- CaLaAgSi3 in Fmmm: r²SCAN 450 nm reflectance 44 %, 550 nm reflectance 45 %, 633 nm reflectance 38 %, 650 nm reflectance 38 %
- Ba3 Pt2 Sn4 in C2/m, no. 12: r²SCAN 450 nm reflectance 44 %, 550 nm reflectance 43 %, 633 nm reflectance 45 %, 650 nm reflectance 45 %
- Ca3 Rh2 Si4 in C2/m, no. 12: r²SCAN 450 nm reflectance 41 %, 550 nm reflectance 44 %, 633 nm reflectance 47 %, 650 nm reflectance 46 %
- Bi1 Cu1 Rh2 in Fm-3m, no. 225: r²SCAN 450 nm reflectance 45 %, 550 nm reflectance 47 %, 633 nm reflectance 52 %, 650 nm reflectance 54 %
- HfNbCAs in P-6m2: r²SCAN 450 nm reflectance 42 %, 550 nm reflectance 47 %, 633 nm reflectance 55 %, 650 nm reflectance 56 %
- Sc2Pd3Ga2 in C2/m: r²SCAN 450 nm reflectance 44 %, 550 nm reflectance 47 %, 633 nm reflectance 55 %, 650 nm reflectance 57 %
- Tm6 Zn23 in Fm-3m, no. 225: r²SCAN 450 nm reflectance 59 %, 550 nm reflectance 61 %, 633 nm reflectance 61 %, 650 nm reflectance 62 %
- Bi1 Tm1 in Fm-3m, no. 225: r2SCAN+rVV10 450 nm reflectance 42 %, 550 nm reflectance 42 %, 633 nm reflectance 42 %, 650 nm reflectance 42 %
- Ir2 La1 Zn4 in P4_2/mnm, no. 136: r²SCAN 450 nm reflectance 55 %, 550 nm reflectance 60 %, 633 nm reflectance 56 %, 650 nm reflectance 56 %
- Ag1 Al4 La2 Si3 in P-4m2, no. 115: r²SCAN 450 nm reflectance 55 %, 550 nm reflectance 58 %, 633 nm reflectance 61 %, 650 nm reflectance 62 %
- Au6 Cu1 Pt2 in C2/m, no. 12: r²SCAN 450 nm reflectance 55 %, 550 nm reflectance 60 %, 633 nm reflectance 63 %, 650 nm reflectance 64 %
- Rh6 Sc1 Sn4 in P-6m2, no. 187: r²SCAN 450 nm reflectance 51 %, 550 nm reflectance 50 %, 633 nm reflectance 55 %, 650 nm reflectance 55 %
- Ca3 Ge2 Ni4 in C2/m, no. 12: r²SCAN 450 nm reflectance 50 %, 550 nm reflectance 47 %, 633 nm reflectance 53 %, 650 nm reflectance 55 %
- Ag4 Mg5 Pt1 in P4/mmm, no. 123: r²SCAN 450 nm reflectance 77 %, 550 nm reflectance 70 %, 633 nm reflectance 74 %, 650 nm reflectance 75 %
- C1 Si1 Ta2 in P6_3/mmc, no. 194: r²SCAN 450 nm reflectance 48 %, 550 nm reflectance 62 %, 633 nm reflectance 60 %, 650 nm reflectance 58 %
- Au2 Y1 Zn9 in I4_1/amd, no. 141: r²SCAN 450 nm reflectance 64 %, 550 nm reflectance 63 %, 633 nm reflectance 64 %, 650 nm reflectance 64 %